Calculated properties

crystal  space group  functional  colour CIELAB (L*)  colour CIELAB (a*)  colour CIELAB (b*)  colour CIELAB (C*)
Zr3PtN  Cmcm, no. 63  DFT-r2SCAN  78  -2  6  7
Y2Ir4GaSi3  P-4m2, no. 115  DFT-r2SCAN  77  2  2  3
BaRh2GaAs  I4mm  DFT-r2SCAN  73  8  1  8
Co5Si  P4/mmm, no. 123  DFT-r2SCAN  81  -2  4  5
NbV2B  Cmcm  DFT-r2SCAN  78  0.00  2  2
CaMg2Ag2  I4/mmm, no. 139  DFT-r2SCAN  94  -1  7  8
Ca3LaRh  C2/m, no. 12  DFT-r2SCAN  75  5  9  10
LaRh6Sb4  P-6m2, no. 187  DFT-r2SCAN  78  -4  8  9
BaY(BO3)2  R-3  DFT-r2SCAN  20  3  -12  12
Y3Rh2AuZn3  P-62m  DFT-r2SCAN  78  3  -1  3
RhPdZn2  Fm-3m, no. 225  DFT-r2SCAN  79  -4  5  7
Mg6Pt2Ga  Immm, no. 71  DFT-r2SCAN  90  -1  5  5